Calculated properties

1. alpha-sodium cobalt oxide: r²SCAN+rVV10, averaged at 300 K ⟨m$_h$*⟩ 4.51 m_0
2. ordered Hf$_{0.5}$Ti$_{0.5}$O$_2$ (space group P$\bar{1}$): r²SCAN, averaged at 300 K ⟨m$_h$*⟩ 2.34 m_0
3. GaLuO$_3$ (space group P6$_3$cm): r²SCAN+rVV10, averaged at 300 K ⟨m$_h$*⟩ 6.05 m_0
4. Ca2(O2)F2 (space group C2/m): r²SCAN+rVV10, averaged at 300 K ⟨m$_h$*⟩ 8.70 m_0
5. Zr$_3$CaSr$_2$O$_9$ (space group P4/mmm): r²SCAN+rVV10, averaged at 300 K ⟨m$_h$*⟩ 2.00 m_0
6. Ba$_2$SbH (space group R$\bar{3}$m): r²SCAN+rVV10, without spin-orbit coupling, averaged at 300 K, over all directions ⟨m$_h$*⟩ 0.32 m_0
7. SrZn2As2 (space group P-3m1): r²SCAN+rVV10, without spin-orbit coupling, averaged at 300 K, over all directions ⟨m$_h$*⟩ 0.33 m_0
8. cubic barium stannate (space group Pm$\bar{3}$m): r²SCAN+rVV10, averaged at 300 K ⟨m$_h$*⟩ 1.92 m_0
9. Sr5Ge2N6 (space group C2/c): r²SCAN+rVV10, without spin-orbit coupling, averaged at 300 K, over all directions ⟨m$_h$*⟩ 1.86 m_0
10. ZnZrNb2O8 (space group P2): r²SCAN+rVV10, averaged at 300 K ⟨m$_h$*⟩ 3.17 m_0
11. GaInAg$_2$Te$_2$Se$_2$ (space group C2): r²SCAN, without spin-orbit coupling, averaged at 300 K, over all directions ⟨m$_h$*⟩ 0.71 m_0
12. CdMg$_2$S$_3$ (space group Fdd2): r²SCAN, averaged at 300 K, over all directions ⟨m$_h$*⟩ 1.55 m_0
13. ZnNaAs (space group P4/nmm): r²SCAN+rVV10, averaged at 300 K ⟨m$_h$*⟩ 0.37 m_0
14. K$_3$ScP$_2$O$_8$ (space group P$\bar{3}$m1): r²SCAN+rVV10, averaged at 300 K ⟨m$_h$*⟩ 4.54 m_0
15. Zn3WN4 (space group Pmn21): r²SCAN+rVV10, averaged at 300 K ⟨m$_h$*⟩ 1.53 m_0
16. GaMg$_2$PN$_4$ (space group Pmn2$_1$): r²SCAN+rVV10, without spin-orbit coupling, averaged at 300 K, over all directions ⟨m$_h$*⟩ 1.82 m_0